We ran LDA on a (001) slab of AlAu (Pnma) (d_slab = 6.3 Å) and found that its work function Φ is 4.39 eV.
We ran r2SCAN on a (11-20) slab of CHfNNb (R3m) (d_slab = 9.5 Å) and found that its work function Φ is 3.24 eV.
When a (11-20) slab of NiPt (P-6m2) (d_slab = 8.0 Å) is calculated with PBEsol, the work function Φ is 5.14 eV.
We ran r2SCAN on a (100) slab of gamma-triphosphorus pentanitride (d_slab = 6.5 Å) and found that its work function Φ is 6.76 eV.
When a (11-20) slab of C4Si3Sn (P3m1) (d_slab = 4.8 Å) is calculated with PBE, the work function Φ is 4.78 eV.
We ran PBEsol on a (11-20) slab of CoCu (P-6m2) (d_slab = 4.9 Å) and found that its work function Φ is 4.54 eV.
We ran PBE on the (100) surface of MnFePdNi (Ama2) (6.5 Å film) and found that its work function Φ is 4.52 eV.
We ran PBEsol on a (0001) slab of Co3Si (P63/mmc) (d_slab = 7.8 Å) and found that its work function Φ is 5.02 eV.